DFT results

crystal & case & functional & remark & result \\
\hline
isolated B⁰–Ne⁰ atom pair & ΔE = E_pair − ΣE_atom, lowest electronic state identified & scalar-relativistic PBE0 & not checked against measurements & interaction potential at an internuclear distance of 2 Å 0.416 eV; interaction potential at an internuclear distance of 2.2 Å 0.211 eV; interaction potential at an internuclear distance of 2.4 Å 0.099 eV; interaction potential at an internuclear distance of 2.6 Å 0.042 eV \\
an isolated pair of neutral C and Mg atoms & lowest electronic state found, relative to the separate atoms & scalar-relativistic CCSD(T) & not checked against measurements & interaction potential at an internuclear distance of 0.7 Å 77.16 eV; interaction potential at an internuclear distance of 0.8 Å 50.06 eV; interaction potential at an internuclear distance of 0.9 Å 34.18 eV; interaction potential at an internuclear distance of 1 Å 24.07 eV; interaction potential at an internuclear distance of 1.1 Å 17.09 eV; interaction potential at an internuclear distance of 1.2 Å 11.88 eV \\
isolated Sb⁰–Tl⁰ atom pair & ΔE = E_pair − ΣE_atom, lowest electronic state identified & scalar-relativistic Hartree-Fock & not checked against measurements; lacks spin-orbit coupling, which matters here & interaction potential at an internuclear distance of 2 Å 6.164 eV; interaction potential at an internuclear distance of 2.2 Å 2.560 eV; interaction potential at an internuclear distance of 2.4 Å 0.907 eV; interaction potential at an internuclear distance of 2.6 Å 0.053 eV \\
an isolated pair of neutral B and N atoms & lowest electronic state found, relative to the separate atoms & scalar-relativistic LDA & not checked against measurements & interaction potential at an internuclear distance of 0.25 Å 562.0 eV; interaction potential at an internuclear distance of 0.3 Å 373.3 eV; interaction potential at an internuclear distance of 0.35 Å 259.5 eV; interaction potential at an internuclear distance of 0.4 Å 188.0 eV; interaction potential at an internuclear distance of 0.45 Å 140.9 eV; interaction potential at an internuclear distance of 0.5 Å 108.4 eV \\
isolated Na⁰–Rb⁰ atom pair & ΔE = E_pair − ΣE_atom, lowest electronic state identified & scalar-relativistic MP2 & not checked against measurements & interaction potential at an internuclear distance of 3 Å -0.231 eV \\
isolated Ar⁰–Hg⁰ atom pair & ΔE = E_pair − ΣE_atom, lowest electronic state identified & scalar-relativistic PBE0 & not checked against measurements & interaction potential at an internuclear distance of 0.3 Å 8338.0 eV; interaction potential at an internuclear distance of 0.35 Å 5620.2 eV; interaction potential at an internuclear distance of 0.4 Å 3899.3 eV; interaction potential at an internuclear distance of 0.45 Å 2767.8 eV; interaction potential at an internuclear distance of 0.5 Å 2014.6 eV; interaction potential at an internuclear distance of 0.6 Å 1141.3 eV \\
isolated P⁰–Cr⁰ atom pair & ΔE = E_pair − ΣE_atom, lowest electronic state identified & scalar-relativistic LDA & not checked against measurements & interaction potential at an internuclear distance of 1.8 Å -2.747 eV; interaction potential at an internuclear distance of 2 Å -3.433 eV \\
isolated Na⁰–Cr⁰ atom pair & ΔE = E_pair − ΣE_atom, lowest electronic state identified & scalar-relativistic CCSD(T) & not checked against measurements & interaction potential at an internuclear distance of 1.6 Å 4.724 eV; interaction potential at an internuclear distance of 1.8 Å 2.063 eV \\
isolated Be⁰–Kr⁰ atom pair & ΔE = E_pair − ΣE_atom, lowest electronic state identified & scalar-relativistic r2SCAN & not checked against measurements & interaction potential at an internuclear distance of 1.4 Å 9.109 eV; interaction potential at an internuclear distance of 1.5 Å 6.439 eV; interaction potential at an internuclear distance of 1.6 Å 4.663 eV; interaction potential at an internuclear distance of 1.8 Å 2.645 eV; interaction potential at an internuclear distance of 2 Å 1.631 eV; interaction potential at an internuclear distance of 2.2 Å 1.047 eV \\
isolated Rb⁰–Ta⁰ atom pair & ΔE = E_pair − ΣE_atom, lowest electronic state identified & scalar-relativistic CCSD(T) & not checked against measurements; lacks spin-orbit coupling, which matters here & interaction potential at an internuclear distance of 1.1 Å 146.4 eV; interaction potential at an internuclear distance of 1.2 Å 97.01 eV; interaction potential at an internuclear distance of 1.3 Å 65.39 eV; interaction potential at an internuclear distance of 1.4 Å 44.07 eV; interaction potential at an internuclear distance of 1.5 Å 29.88 eV; interaction potential at an internuclear distance of 1.6 Å 20.30 eV \\
an isolated pair of neutral V and Nb atoms & lowest electronic state found, relative to the separate atoms & scalar-relativistic PBE0 & not checked against measurements & interaction potential at an internuclear distance of 0.6 Å 897.4 eV; interaction potential at an internuclear distance of 0.7 Å 522.9 eV; interaction potential at an internuclear distance of 0.8 Å 297.3 eV; interaction potential at an internuclear distance of 0.9 Å 170.5 eV; interaction potential at an internuclear distance of 1 Å 99.25 eV; interaction potential at an internuclear distance of 1.1 Å 57.77 eV \\
isolated Zr⁰–Bi⁰ atom pair & ΔE = E_pair − ΣE_atom, lowest electronic state identified & scalar-relativistic MP2 & not checked against measurements; lacks spin-orbit coupling, which matters here; less sure, as one determinant describes the pair poorly & interaction potential at an internuclear distance of 1.8 Å 11.75 eV; interaction potential at an internuclear distance of 2.2 Å 0.287 eV \\
isolated V⁰–Ba⁰ atom pair & ΔE = E_pair − ΣE_atom, lowest electronic state identified & scalar-relativistic LDA & not checked against measurements & interaction potential at an internuclear distance of 0.7 Å 629.4 eV; interaction potential at an internuclear distance of 0.8 Å 393.6 eV; interaction potential at an internuclear distance of 0.9 Å 253.3 eV; interaction potential at an internuclear distance of 1 Å 161.3 eV; interaction potential at an internuclear distance of 1.1 Å 103.7 eV; interaction potential at an internuclear distance of 1.2 Å 68.29 eV \\
an isolated pair of neutral Ge and Sn atoms & lowest electronic state found, relative to the separate atoms & scalar-relativistic CCSD(T) & not checked against measurements & interaction potential at an internuclear distance of 1.4 Å 27.47 eV; interaction potential at an internuclear distance of 1.5 Å 17.24 eV; interaction potential at an internuclear distance of 1.6 Å 10.47 eV; interaction potential at an internuclear distance of 1.8 Å 2.952 eV; interaction potential at an internuclear distance of 2 Å -0.267 eV; interaction potential at an internuclear distance of 2.2 Å -1.788 eV \\
isolated K⁰–Fe⁰ atom pair & ΔE = E_pair − ΣE_atom, lowest electronic state identified & scalar-relativistic MP2 & not checked against measurements & interaction potential at an internuclear distance of 0.5 Å 951.8 eV; interaction potential at an internuclear distance of 0.6 Å 528.5 eV; interaction potential at an internuclear distance of 0.7 Å 286.8 eV; interaction potential at an internuclear distance of 0.8 Å 164.5 eV; interaction potential at an internuclear distance of 0.9 Å 100.6 eV; interaction potential at an internuclear distance of 1 Å 64.17 eV \\
isolated Kr⁰–Pb⁰ atom pair & ΔE = E_pair − ΣE_atom, lowest electronic state identified & scalar-relativistic CCSD(T) & not checked against measurements; lacks spin-orbit coupling, which matters here & interaction potential at an internuclear distance of 1.1 Å 177.9 eV; interaction potential at an internuclear distance of 1.2 Å 119.5 eV; interaction potential at an internuclear distance of 1.3 Å 81.78 eV; interaction potential at an internuclear distance of 1.4 Å 56.70 eV; interaction potential at an internuclear distance of 1.5 Å 39.62 eV; interaction potential at an internuclear distance of 1.6 Å 27.81 eV \\
an isolated pair of neutral S and Cd atoms & lowest electronic state found, relative to the separate atoms & scalar-relativistic PBE0 & not checked against measurements & interaction potential at an internuclear distance of 0.25 Å 8190.5 eV; interaction potential at an internuclear distance of 0.3 Å 5457.3 eV; interaction potential at an internuclear distance of 0.35 Å 3776.2 eV; interaction potential at an internuclear distance of 0.4 Å 2643.2 eV; interaction potential at an internuclear distance of 0.45 Å 1900.8 eV; interaction potential at an internuclear distance of 0.5 Å 1404.1 eV \\
isolated Cr⁰–Hf⁰ atom pair & ΔE = E_pair − ΣE_atom, lowest electronic state identified & scalar-relativistic CCSD(T) & not checked against measurements; lacks spin-orbit coupling, which matters here; less sure, as one determinant describes the pair poorly & interaction potential at an internuclear distance of 1.5 Å 7.191 eV; interaction potential at an internuclear distance of 1.6 Å 3.569 eV; interaction potential at an internuclear distance of 1.8 Å 0.297 eV \\
isolated Nb⁰–Bi⁰ atom pair & ΔE = E_pair − ΣE_atom, lowest electronic state identified & scalar-relativistic r2SCAN & not checked against measurements & interaction potential at an internuclear distance of 0.9 Å 471.0 eV; interaction potential at an internuclear distance of 1 Å 301.0 eV \\
isolated Cu⁰–Tc⁰ atom pair & ΔE = E_pair − ΣE_atom, lowest electronic state identified & scalar-relativistic PBE0 & not checked against measurements & interaction potential at an internuclear distance of 0.3 Å 7965.1 eV; interaction potential at an internuclear distance of 0.35 Å 5355.5 eV; interaction potential at an internuclear distance of 0.4 Å 3708.2 eV; interaction potential at an internuclear distance of 0.45 Å 2644.6 eV; interaction potential at an internuclear distance of 0.5 Å 1943.9 eV; interaction potential at an internuclear distance of 0.6 Å 1035.3 eV \\
isolated Ne⁰–Al⁰ atom pair & ΔE = E_pair − ΣE_atom, lowest electronic state identified & scalar-relativistic r2SCAN & not checked against measurements & interaction potential at an internuclear distance of 1.5 Å 3.349 eV; interaction potential at an internuclear distance of 1.6 Å 2.361 eV; interaction potential at an internuclear distance of 1.8 Å 1.267 eV; interaction potential at an internuclear distance of 2 Å 0.717 eV; interaction potential at an internuclear distance of 2.2 Å 0.406 eV; interaction potential at an internuclear distance of 2.4 Å 0.222 eV \\
isolated V⁰–Rh⁰ atom pair & ΔE = E_pair − ΣE_atom, lowest electronic state identified & scalar-relativistic Hartree-Fock & not checked against measurements & interaction potential at an internuclear distance of 0.25 Å 10591.2 eV; interaction potential at an internuclear distance of 0.3 Å 6950.5 eV; interaction potential at an internuclear distance of 0.35 Å 4653.4 eV; interaction potential at an internuclear distance of 0.4 Å 3251.4 eV; interaction potential at an internuclear distance of 0.45 Å 2337.9 eV; interaction potential at an internuclear distance of 0.5 Å 1720.3 eV \\
isolated I⁰–Re⁰ atom pair & ΔE = E_pair − ΣE_atom, lowest electronic state identified & scalar-relativistic MP2 & not checked against measurements; lacks spin-orbit coupling, which matters here & interaction potential at an internuclear distance of 1.2 Å 137.5 eV; interaction potential at an internuclear distance of 1.3 Å 91.63 eV; interaction potential at an internuclear distance of 1.4 Å 60.17 eV; interaction potential at an internuclear distance of 1.5 Å 39.35 eV; interaction potential at an internuclear distance of 1.6 Å 25.74 eV; interaction potential at an internuclear distance of 1.8 Å 9.465 eV \\
isolated H⁰–Co⁰ atom pair & ΔE = E_pair − ΣE_atom, lowest electronic state identified & scalar-relativistic ωB97M-V & not checked against measurements & interaction potential at an internuclear distance of 0.25 Å 396.0 eV; interaction potential at an internuclear distance of 0.3 Å 257.3 eV; interaction potential at an internuclear distance of 0.35 Å 171.9 eV; interaction potential at an internuclear distance of 0.4 Å 117.7 eV; interaction potential at an internuclear distance of 0.45 Å 82.49 eV; interaction potential at an internuclear distance of 0.5 Å 59.00 eV \\